compound & case & method & remark & result \\
\hline
pristine Ru(0001) & reaction C2H5S* → C2H4 + SH* at a full inhibitor layer of ethanethiol (bound by EtSH → C2H5S* + ½ H2; 6.3 per nm²), 1.57 nm² surface unit cell & rev-vdW-DF2//r²SCAN+rVV10 & r2SCAN+rVV10 missed its lab check on layers' densities and losses & heat of reaction at the DFT energy level (ΔE), to adsorbed products 1.10 eV; overall reaction energy to the desorbed, non-interacting products 1.33 eV; energy cost of desorbing the volatile by-product 0.23 eV \\
the reaction cyclo[CH2CH2CHCHCH]* → CpH* + H* on W(110) & - & rev-vdW-DF2 & not checked against measurements & reaction energy relative to isolated adsorbed species, without coadsorbate interactions -0.63 eV \\
amorphous Si$_{36}$N$_{22}$C$_{28}$H$_{54}$ (SiCN:H, [H] = 39 at.%) & reaction Si-H + HBr → Si-Br + H2 of one molecule with one Si-H bond, one representative scissile bond of 1.47 Å, first coordination shells: 1 H and 3 N around the attacked Si, 1 Si around the leaving H & rev-vdW-DF2 on r²SCAN+rVV10 geometries & the same calculation in r2SCAN+rVV10 missed its lab check on reaction energies; the glass is a bond-switching model & final-state energy relative to the free reactant molecule and pristine glass (by-product in the gas phase, negative if exoergic) -0.50 eV \\
the reaction H2O* + I* → HI* + OH* on Cu(111) & - & optB88-vdW//rev-vdW-DF2 & not checked against measurements & reaction energy relative to isolated adsorbed species, without coadsorbate interactions 1.56 eV \\
Si(001)-(2×1) with first-layer atoms of Ge and all other surface sites capped by H & reaction C2H5* → H* + C2H4(g) (β-hydride elimination; the group's β H atom goes to the Ge atom that bore the alkyl) at the two atoms of one dimer (Ge-C2H5 and Ge-H), surface cell area 2.36 nm² & ωB97M-V//r²SCAN+rVV10 & not checked against measurements & energy change of reaction, final state = separated products 1.50 eV \\
reaction Rh(C2H4)2(acac)* → Rh(CH3C(O)CHC(CH2)O)(C2H4)2* + H* on Rh(111) & acac: acetylacetonate & RPBE//rev-vdW-DF2 & this method puts whole depositions too far uphill & reaction energy relative to isolated adsorbed species, without coadsorbate interactions -0.20 eV \\
surface reaction NH$_2$(ads) → NH(ads) + H(ads) on C49-TiSi$_2$(021) with Si termination (lattice parameters a < c < b) & - & optB88-vdW//rev-vdW-DF2 & not checked against measurements & reaction energy relative to isolated adsorbed species, without coadsorbate interactions 0.06 eV \\
CH$_3$F(ads) → CH$_3$(ads) + F(ads) on Si-terminated tetragonal WSi$_2$(112) & - & r²SCAN+rVV10//rev-vdW-DF2 & not checked against measurements & reaction energy relative to isolated adsorbed species, without coadsorbate interactions -3.43 eV \\